Within LAK, O_i defect in a TiN(001)/a-HfO2/TiN(001) capacitor stack with an added O areal density of 5.2 nm⁻² (distance to the outermost electrode plane 1.5 Å, interface 1, sheet density 8.6×10¹³ cm⁻²) (remark: one site in one model; includes another atom's leaving its site) is found to have an electron transfer to the electrode from the defect (QTAIM/Bader), number of electrons of -1.54 and a QTAIM atomic charge of O of -1.17 e.
The reaction [C5H7O2]* + WF6 → F* + [C5H7O2]WF5 at a full inhibitor layer of acetylacetone (enol) (bound by Hacac + NH2* → C5H7O2* + NH3; 3.4 per nm²), less one molecule per cell, on amorphous Si3N4 film surface with NH2 and NH site densities of 4.3 and 4.3 nm⁻², respectively (A = 1.16 nm² per cell) was studied in r2SCAN+rVV10 (remark: not checked against measurements; its edge-sharing tetrahedra may be unusually reactive; one patch of a glass that a learned potential made; the slab has a lower form), where its E(adsorbed products) − E(separated reactants) equals -0.12 eV and its energy of the separated products relative to the separated reactants equals -0.23 eV.
the dissociation of adsorbed AlH3 into adsorbed AlH2 and H on the Al/Rh-terminated RhAl(110) surface was studied in optB88-vdW//rev-vdW-DF2 (remark: this method puts whole depositions too far uphill), where its reaction energy for separately adsorbed reactants and products equals -0.11 eV.
Within ωB97M(2)//PBE0-D3(BJ), the gas-phase reaction WCl3(OiPr)3 → WCl3(OiPr)2 + OiPr (remark: not checked against measurements) is found to have a bond-breaking enthalpy at 298 K of 316.4 kJ/mol.
a C dangling bond (backed by three Si) near the interface of SiO2 on the polar faces of 4H-SiC (0.8 Å into the 4H-SiC from interface 2, the C face, (000-1), of 4H-SiC against SiO2, total charge 0, reaction: C-H → bare C + H on a nearby anion) was studied in r2SCAN meta-GGA (remark: one path at one site in one model; only H's modes are counted; the same calculation in HSE06 missed its lab check), where its ZPE correction to the forward barrier (H) equals -0.129 eV, its zero-point vibrational energy (ZPVE) correction to the forward barrier height, deuterium case equals -0.091 eV, its ΔE_ZPE,rev (H) equals -0.140 eV, its ZPE correction to the reverse activation energy (D) equals -0.099 eV, its reaction-energy shift from zero-point motion for ¹H equals 0.011 eV and its ZPE correction to the reaction energy (D) equals 0.008 eV.
interstitial H in amorphous In-Ga-Zn oxide (In:Ga:Zn = 5:1:3) (168-atom sample no. 3, Fermi level at the conduction band minimum, against ½H2) was studied in DD-PBE0 (remark: a learned potential made the glass; not checked against measurements; includes a lasting rearrangement of the glass), where its most-stable-site formation energy (charge -1, OH plus two adjacent trapped electrons) equals 0.45 eV.
A Mo_i center in 3C-SiC was studied in r2SCAN meta-GGA (remark: this charge state isn't settled), where its shortest Mo–C separation, defect charge +2 equals 2.00 Å.
Within rev-vdW-DF2, Mn5Si3-type Zr5Si3 in P63/mcm is found to have a heat of formation at 298 K from harmonic phonons of -0.823 eV per atom.